Within r2SCAN+rVV10, the (001) Ca4In3Ge4 surface [C2/m] is found to have a work function of 2.88 eV.

The (110) surface of YCu4In [F-43m] was studied in r2SCAN, where its work function equals 4.15 eV.

Within r2SCAN, the (0001) Tl6IO12 surface [R-3] is found to have an E_surf of 0.49 J m-2.

Within r2SCAN, AgAlTe2 [I-42d] is found to have a κ_L along a at room temperature (BTE, r2SCAN) of 1.67 W/(m·K), a b-axis κ_l at room temperature obtained by solving the BTE with the r²SCAN functional of 1.67 W/(m·K), a r2SCAN BTE lattice thermal conductivity along c at room temperature of 1.59 W/(m·K), a phonon MFP at 50% of cumulative κ_L at room temperature from the Boltzmann transport equation with r2SCAN of 68.8 nm, a directionally averaged lattice thermal conductivity κ_l at room temperature for a monoisotopic composition (Peierls–Boltzmann equation, r2SCAN) of 1.65 W/(m·K) and a 4-phonon to total scattering rate ratio for heat-carrying modes (phonon BTE, r2SCAN, 300 K) of 23.0 %.

CuGa3P2Se2 [P-4m2] was studied in Boltzmann equation in r2SCAN, where its coherence fraction κ_C/(κ_P + κ_C) at room temperature from r2SCAN BTE calculations equals 0.90 %, its lattice thermal conductivity anisotropy ratio κ_max/κ_min at room temperature (BTE, r2SCAN) equals 1.82, its minimum over directions of the lattice thermal conductivity κ_l at room temperature from r2SCAN Boltzmann transport equals 6.89 W/(m·K), its mean relative spectral width of the phonon modes at room temperature from Boltzmann transport theory at the r²SCAN level equals 1.36 % and its average lattice thermal conductivity at room temperature (r2SCAN) equals 10.64 W/(m·K).

Ca3N [P63/mcm] was studied in PBEsol, where its bulk modulus equals 27 GPa.

Zn2Al4Si5O18 [Cccm] (temperature: 300, mass of: Zn, mass: 24.3) was studied in Boltzmann equation in r2SCAN, with Zn's mass set to 24.3, where its average frequency-normalised phonon broadening at room temperature from Boltzmann transport in r2SCAN with a modified mass for one element equals 2.06 %, its off-diagonal share of the phonon thermal conductivity at room temperature from r2SCAN Boltzmann transport with one atomic species assigned a different mass equals 20.31 %, its relative weight of four-phonon processes in the scattering of heat-conducting phonons at room temperature after changing the mass of one atomic species (r2SCAN Boltzmann transport) equals 11.0 % and its phonon MFP at 50% κ_L accumulation at room temperature from the r2SCAN BTE with the atomic mass of one element modified equals 42.3 nm.

Within r2SCAN+U, usovite-type Ba2CaCuV2F14 is found to have a phonon mean free path at 50% cumulative lattice thermal conductivity at room temperature (BTE, r2SCAN+U) of 12.9 nm and a r2SCAN+U BTE 4ph share of heat-carrying phonon scattering at room temperature of 10.9 %.